Simulation summary

monoclinic HfO2, Cu in an interstitial position paired with Zr on the Hf site, charge 0, spin 1/2, about C1 symmetry, nucleus: Hf with 7 O at 2.04 to 2.28 Å, 3.45 Å from the atom with the most spin
functional: PBEsol on HSE06 geometries
remark: hardly checked against measurements for such a metal; this charge is never the stable one; the isotropic part lacks core polarization
isotropic hyperfine coupling constant of ¹⁷⁷Hf: 44.5 MHz
dipolar ¹⁷⁷Hf hyperfine coupling constant T (A∥ = a_iso + 2T): 1.31 MHz